Simulation summary

We ran DFT (LDA) on orthorhombic Zn2OS (space group Pmmn) and found that its hole effective mass (harmonic mean over directions) is 0.536 mₑ and its highest Γ-point phonon frequency of the simulation cell is 535.0 1/cm.
We ran DFT-r2SCAN on rhombohedral Lu2InBiO6 (space group R3) and found that its hole effective mass (harmonic mean over directions) is 2.846 mₑ.